When Al on Si's site next to Si on C's site in 4H-SiC in P63mc (on the quasi-cubic site of C and the quasi-cubic site of Si, net spin 0 μB at charge +1 and 1 μB at charge 0) is calculated with r²SCAN (remark: such values missed their lab check), the Franck–Condon relaxation energy in charge state +1 after a vertical transition from charge state 0 is 0.37 eV, the HR factor, q = +1, starting at the q = 0 geometry is 9.0, the effective phonon energy at charge +1, +1/0 configuration coordinate is 34 meV, the Franck–Condon relaxation energy in charge state 0 after a vertical transition from charge state +1 is 0.43 eV, the HR factor, q = 0, starting at the q = +1 geometry is 10 and the effective phonon energy at charge 0, +1/0 configuration coordinate is 35 meV.

We ran HISS on a defect pair of B substituting for Si and Cu at an interstitial site in α-quartz silicon dioxide in P3221 (net spin 1 μB at charge -1 and 0 μB at charge -2, in a metastable form at charge -1) (remark: it has rearranged away from the named sites; one charge is never the lowest (negative U); such values missed their lab check) and found that its Franck–Condon relaxation energy in charge state -1 after a vertical transition from charge state -2 is 1.19 eV, its HR factor, q = -1, starting at the q = -2 geometry is 44, its effective phonon energy at charge -1, -1/-2 configuration coordinate is 21 meV, its Franck–Condon relaxation energy in charge state -2 after a vertical transition from charge state -1 is 1.19 eV, its HR factor, q = -2, starting at the q = -1 geometry is 43 and its effective phonon energy at charge -2, -1/-2 configuration coordinate is 21 meV.

When Mg on Ga's site next to a vacancy of Ga in β-Ga2O3 in C2/m (on the Ga site with 4 O neighbours at a mean 1.84 Å and the Ga site with 6 O neighbours at a mean 2.00 Å, net spin 2 μB at charge -2 and 1 μB at charge -3, in a metastable form at charge -2) is calculated with HSE (remark: the pair isn't bound at some charges; an unsure charge correction; its two charges lie on unlike sites; such values missed their lab check), the Franck–Condon relaxation energy in charge state -2 after a vertical transition from charge state -3 is 1.11 eV, the HR factor, q = -2, starting at the q = -3 geometry is 28, the effective phonon energy at charge -2, -2/-3 configuration coordinate is 33 meV, the Franck–Condon relaxation energy in charge state -3 after a vertical transition from charge state -2 is 1.49 eV, the HR factor, q = -3, starting at the q = -2 geometry is 38 and the effective phonon energy at charge -3, -2/-3 configuration coordinate is 35 meV.

We ran HSE on C substituting for O in alpha-aluminium oxide in R-3c (net spin 1 μB at charge +1 and 2 μB at charge 0) (remark: one charge is never the lowest (negative U); a lower electronic state was found; such values missed their lab check) and found that its Franck–Condon relaxation energy in charge state +1 after a vertical transition from charge state 0 is 1.86 eV and its Franck–Condon relaxation energy in charge state 0 after a vertical transition from charge state +1 is 4.98 eV.

We ran HISS on C on O's site next to Si on Hf's site in monoclinic HfO2 in P21/c (on the O site with 4 Hf neighbours at a mean 2.20 Å, net spin 0 μB at charge 0 and 1 μB at charge -1) (remark: it has rearranged away from the named sites; one charge is never the lowest (negative U); a lower electronic state was found; from an extrapolated curve; such values missed their lab check) and found that its Franck–Condon relaxation energy in charge state -1 after a vertical transition from charge state 0 is 3.17 eV.

When Zn on Si's site next to interstitial O in diamond cubic Si in Fd-3m (net spin 0 μB at charge 0 and 1 μB at charge -1, in a metastable form at charge 0) is calculated with r²SCAN (remark: such values missed their lab check), the Franck–Condon relaxation energy in charge state 0 after a vertical transition from charge state -1 is 0.22 eV, the HR factor, q = 0, starting at the q = -1 geometry is 17, the effective phonon energy at charge 0, 0/-1 configuration coordinate is 13 meV, the Franck–Condon relaxation energy in charge state -1 after a vertical transition from charge state 0 is 0.28 eV, the HR factor, q = -1, starting at the q = 0 geometry is 18 and the effective phonon energy at charge -1, 0/-1 configuration coordinate is 16 meV.